Calculated properties

compound; symmetry; system; method; linear thermal expansivity α averaged over 300–1600 K in molecular dynamics with a DFT-corrected ML force field [ppm/K]
monoclinic LaSr2SbO6; P21/c; temperature: 1600; PET-MAD corrected by r2SCAN, by classical dynamics; 11.5